First-principles data

Calculations on scheelite-type thallium pertechnetate with r²SCAN yield a r2SCAN electronic dielectric constant of 4.26.
Calculations on double perovskite CaBa2TeO6 with r²SCAN yield a calculated density of 6.01 g/cc, a formation energy with respect to competing phases of -93 meV atom⁻¹ and a cohesive energy Ec of 5.18 eV atom⁻¹. Experiment gives it a density of 6.04 g/cm³ (perovskite-type, X-ray density).
Calculations on ScCa2AsO6 (R-3) with HSE06, of the electrons alone, at long wavelengths yield a refractive index n of 1.935 and a birefringence of 0.022.
Calculations on Pb2SrAs2 (P-3m1) with HSE06 with spin-orbit coupling yield a bandgap calculated using HSE06 with SOC of 0.00 eV, an E_inv (HSE06, negative for inverted bands) of 0.00 eV and a topological gap (HSE06) of 0.00 eV.
With r²SCAN+rVV10, we obtain for NaGeAs (P63mc) a cell volume per atom of 23.1 Å3/atom.
With linear response in r²SCAN, we obtain for ThPbSe (P4/nmm) an electron-phonon coupling constant λ (r2SCAN) of 0.22.
With r²SCAN+rVV10, we obtain for AlZn2SbTe2 (Imm2) a cell volume per atom of 28.5 Å3/atom.
Calculations on LiMgAuIn (F-43m) with r²SCAN yield a plasma frequency anisotropy ωp,mid/ωp,max along the principal axes of 1.
Calculations on Cu2PbO2 (C2/c) with r²SCAN yield a magnetic moment of 0.00 Bohr magnetons per atom.
Calculations on Cs2S (P63/mmc) with r²SCAN+rVV10 yield a max. Brillouin FOM (n⁷p²/ρv) of 344.1 10⁻⁹ m² s/kg, an orientation-averaged dn/dp of 28.45 10⁻³ per GPa, a max. stress optical coefficient (SOC) of 8 per TPa and a maximum acousto-optic figure of merit M2 for longitudinal waves of 25.13 10⁻¹⁵ s³/kg.
With r²SCAN+rVV10, we obtain for Ca2HfS4 (Pbam) a magnetic moment of 0.00 Bohr magnetons per atom.
Calculations on CdMgO2 (R-3m) with r²SCAN yield a magnetic moment of 0.00 Bohr magnetons per atom.